formula	space group	functional	result
Ag$_3$PdBa$_2$Sb$_4$	No. 115	r2SCAN+rVV10	reflectance at 450 nm 42 %; reflectance at 550 nm 38 %; reflectance at 633 nm 32 %; reflectance at 650 nm 34 %
Zn$_3$RhBa$_2$	No. 69	r²SCAN	CIELAB lightness L* 80; CIE a* 1; color parameter b* 2; C* 3
Hg$_6$AgF$_{12}$	No. 148	r²SCAN	DOS at the Fermi level 0.074 per eV per atom
Sn$_3$ZnNb$_5$	No. 193	r²SCAN	DOS at the Fermi level 0.63 per eV per atom
LuLi$_3$As$_2$	No. 164	r²SCAN	formation enthalpy -1.11 eV/atom
V$_4$BiEu$_3$O$_{16}$	No. 21	r²SCAN	net magnetization 0.75 μ_B/atom
Sn$_3$TiCa$_4$Si$_4$O$_{20}$	No. 2	r²SCAN	electron density-of-states effective mass 19 m₀; conduction band effective density of states N$_c$ at 300 K 2.1e+21 cm^-3; splitting between the lowest and second-lowest conduction bands 0.27 eV; hole effective mass m$_h$* 4.9 m₀; hole density-of-states effective mass 9.2 m₀; effective valence band density of states (300 K) 7e+20 cm^-3
Zr(SO4)2	Pnma	r²SCAN	effective mass of electrons 1.90 m₀
RhNi$_3$Hf$_4$	No. 25	r²SCAN	CIELAB lightness L* 78; CIE a* 0.00; color parameter b* 5; C* 5
Ge$_2$SbO$_6$	No. 15	HSE	calculated band gap with SOC 0.00 eV
TlK$_3$Cs$_2$Cl$_6$	No. 12	r2SCAN+rVV10	electric field gradient (EFG) V$_{zz}$ at cesium nuclei -4.76 ×10²¹ V/m²; η of the EFG at Cs 0.41; modulus of the cesium nuclear quadrupole coupling e²Qq/h 0.395 MHz; highest-frequency Cs NQR line 0.083 MHz; electric field gradient (EFG) V$_{zz}$ at thallium nuclei -3.06 ×10²¹ V/m²; η of the EFG at Tl 0.59
CuBiBaSe$_3$	No. 11	r2SCAN+rVV10	shear elastic modulus 24.7 GPa; elastic modulus 62.7 GPa; Poisson's coefficient ν 0.27; density ρ 6.46 g/cm^3; bulk modulus 45.3 GPa; A$_U$ 0.66